Computed values

* adsorbate-free hexagonal La2O3(0001), surface O atom (bonded to 3 La, and to C of the adsorbate; 0.5 Å above the adsorbate-free surface's top heavy atom) beside intact adsorbed acetic acid, θ = 0.83 nm⁻²: r²SCAN on r²SCAN+rVV10 geometries (remark: at best metastable, as a reacted form is lower) Bader charge of O (ground state) -1.30 e
* a-Si3N4 terminated by F (4.3 nm⁻²) and NH (4.3 nm⁻²), O atom (bonded to 2 Si of the surface) of adsorbed atomic O, θ = 0.86 nm⁻²: r²SCAN on r²SCAN+rVV10 geometries (remark: one small patch, and a learned potential made the glass; the surface is metastable, as it has a lower form; a bond of the surface opens) Bader charge of O (ground state) -1.63 e, Bader charge of O (with the core hole, counting its charge) -0.92 e, adsorbate's gain of Bader electrons with the core hole (which overstates the charge transfer) 0.29
* (111) surface of TiN with a full NH overlayer where the next nitrogen layer would lie, O atom (in C4H10AlO; bonded to C and Al; accepting an H bond from N) of the adsorbed product of the step N-H* + AlMe2(OiPr) → N-AlMe(OiPr)* + CH4, θ = 1.08 nm⁻²: r²SCAN on r²SCAN+rVV10 geometries (remark: an idealized termination; the product may have lower forms; the hole is probably overscreened in this small cell) Bader charge of O (with the core hole, counting its charge) -0.79 e, adsorbate's gain of Bader electrons with the core hole (which overstates the charge transfer) 0.24
* MgO (magnesium monoxide) (Fm-3m), Li_Mg-H_i associate, charge 0, atom: O with 1 H at 0.98 Å, 5 Mg at 2.14 to 2.24 Å and 1 Li at 2.48 Å, 1.0 Å from the defect: r²SCAN Bader charge of O (ground state) -1.51 e, change in the Bader charge of O (from the perfect crystal) 0.16 e
* monoclinic HfO2 (P21/c), Lu on Hf's site next to interstitial F, charge -2, atom: O with 2 Hf at 2.00 to 2.08 Å, 1 Lu at 2.22 Å, 1 F at 2.31 Å and 1 O at 2.43 Å, 2.2 Å from the defect: r²SCAN Bader charge of O (ground state) -1.29 e, change in the Bader charge of O (from the perfect crystal) 0.01 e
* tetragonal strontium titanium trioxide (I4/mcm), Pt_Ti, charge 0, atom: O with 1 Ti at 1.94 Å, 1 Pt at 1.99 Å and 4 Sr at 2.66 to 2.89 Å, 2.0 Å from the defect: r²SCAN Bader charge of O (ground state) -1.18 e, change in the Bader charge of O (from the perfect crystal) 0.13 e
* zircon-type hafnium(IV) silicate, Al_Si-V_O associate, charge +1, atom: O with 1 Al at 1.71 Å and 2 Hf at 2.03 to 2.27 Å, 1.7 Å from the defect: r²SCAN Bader charge of O (ground state) -1.42 e, change in the Bader charge of O (from the perfect crystal) 0.06 e
* HfZrO4 (hafnium zirconate) (Pc), W_Hf-Y_Hf associate, polar o-phase, (001) planes stacked Hf/Zr/Hf/Zr, q = +1: r²SCAN Bader charge of O (one atom 0.9 Å from the defect's centre) -1.12 e, Bader charge of O (one atom 2.1 Å from the defect's centre) -1.32 e, Bader charge of O (one atom 2.4 Å from the defect's centre) -1.33 e, Bader charge of O (mean over 2 atoms 2.5 Å from the defect's centre) -1.24 e, Bader charge of O (one atom 2.6 Å from the defect's centre) -1.29 e, Bader charge of O (one atom 3.0 Å from the defect's centre) -1.36 e
* hydroxylated α-Al2O3(0001), with 15.3 bridging OH per nm², O atom (in a molecule with no bond to the surface; bonded to H and P; donating an H bond to O; one of 2 alike) of intact adsorbed BuPO3H2, coverage 0.73 per nm²: r²SCAN on r²SCAN+rVV10 geometries Bader charge of O (ground state) -1.50 e, Bader charge of O (with the core hole, counting its charge) -0.86 e, adsorbate's gain of Bader electrons with the core hole (which overstates the charge transfer) 0.13, range of the initial-state O 1s shifts over the like atoms (highest less lowest) 0.06 eV
* clean monoclinic ZrO2(-111) surface, surface O atom (bonded to 2 Zr, and to Ti of the adsorbate; 0.1 Å above the adsorbate-free surface's top heavy atom) beside intact adsorbed TiCl4, θ = 0.75 nm⁻²: r²SCAN on r²SCAN+rVV10 geometries Bader charge of O (ground state) -1.15 e, Bader charge of O (with the core hole, counting its charge) -0.74 e
* hydroxylated wurtzite ZnO(0001), with 5.6 bridging OH per nm², surface O atom (bonded to 2 H and Zn; donating an H bond to Cl, donating 2 H bonds to O; 0.6 Å above the adsorbate-free surface's top heavy atom) beside reacted Cl2 (split into Cl (on Zn) and Cl (on O and Zn)), coverage 0.92 per nm²: r²SCAN on r²SCAN+rVV10 geometries (remark: the slab has an unscreened polarization field; other products may be lower) Bader charge of O (ground state) -1.34 e, Bader charge of O (with the core hole, counting its charge) -0.85 e
* bare GaAs(110), O atom (bonded to O, and to As of the surface) of intact adsorbed O2, coverage 0.74 per nm²: r²SCAN on r²SCAN+rVV10 geometries (remark: a bond of the surface opens; less sure, as electrons probably drifted into a level that the hole pulls down) Bader charge of O (with the core hole, counting its charge) -0.40 e, adsorbate's gain of Bader electrons with the core hole (which overstates the charge transfer) 0.69
* rutile titanium(IV) oxide (P4_2/mnm), Pd_Ti, charge 0, atom: O with 2 Ti at 1.94 to 1.97 Å and 1 Pd at 1.99 Å, 2.0 Å from the defect: r²SCAN Bader charge of O (ground state) -1.03 e, change in the Bader charge of O (from the perfect crystal) 0.14 e
* clean Mo(110), O atom (bonded to C and Ti) of intact adsorbed Ti(OiPr)4, θ = 0.65 nm⁻²: r²SCAN on r²SCAN+rVV10 geometries (remark: the hole is probably overscreened in this small cell; a charge-transfer final state, so the main line may lie higher) Bader charge of O (with the core hole, counting its charge) -0.72 e, adsorbate's gain of Bader electrons with the core hole (which overstates the charge transfer) 0.74
* β-gallium sesquioxide, Te_O, defect charge +2, O site with CN = 3, host d(O–Ga) = 1.84–1.94 Å: r²SCAN Bader charge of O (one atom 3.0 Å from the defect's centre) -1.31 e, Bader charge of O (mean over 3 atoms 3.1 Å from the defect's centre) -1.28 e, Bader charge of Ga (one atom 3.1 Å from the defect's centre) 1.90 e, Bader charge of O (mean over 2 atoms 3.2 Å from the defect's centre) -1.31 e, Bader charge of Ga (one atom 3.2 Å from the defect's centre, the lower in value of 2 sorts there) 1.90 e, Bader charge of Ga (one atom 3.2 Å from the defect's centre, the higher in value of 2 sorts there) 2.00 e
* bare bixbyite In2O3(111), O atom (bonded to O and In of the surface) of adsorbed atomic O, coverage 0.56 per nm²: r²SCAN on r²SCAN+rVV10 geometries (remark: a bond of the surface opens) Bader charge of O (ground state) -0.59 e, Bader charge of O (with the core hole, counting its charge) -0.32 e, adsorbate's gain of Bader electrons with the core hole (which overstates the charge transfer) 0.73